Computed values

Compound & Symmetry & Case & Theory & Remark & Result \\
\hline
monoclinic Hg2InSe(010) surface & C2/m & film 10.2 angstroms in thickness & HSE06 & doubtful: it includes the strain energy of another functional's geometry & surface energy σ 0.26 J m-2 \\
tetragonal AlCoTa4(110) surface & P4/mcc & film 8.8 angstroms in thickness & HISS & doubtful: it includes the strain energy of another functional's geometry & surface energy σ 3.23 J m-2 \\
rhombohedral NiS6Ti3(11-20) surface & R-3 & film 11.5 angstroms in thickness & PBEsol & - & electron work function 5.49 eV \\
tetragonal HgSe4SiTl2 & I-42m & neutral Hg vacancy (VHg), supercell of 32 atoms & r²SCAN+rVV10+SOC & - & computed largest eigenvalue gap in the neighborhood of the Fermi level 1.126 eV; computed energy of the lowest unoccupied state relative to the highest occupied state 0.000 eV \\